Calculated properties

thermal Ir ALD recipe on Ir(100) with an Ir(HFAC)(CO)$_2$ dose, then a dose of O$_3$, then one of H$_2$, doses: 10 Pa for 2 s then 100 Pa for 10 s then 100 Pa for 10 s, with 5 s purges, hfac: hexafluoroacetylacetonate
functional: a mean-field microkinetic model on r2SCAN+rVV10//rev-vdW-DF2 (worse than guessing on published processes)
remark: this model missed its lab check; the model has no sink for the precursor's carbon, so any that stays limits growth; the window has gaps
lower limit of the ALD temperature window (scanned from 50 to 400 °C): 50 °C